Calculated properties

LiAsP2O7 (P21, no. 4); DFT (PBEsol); net moment: 0.0 μB/atom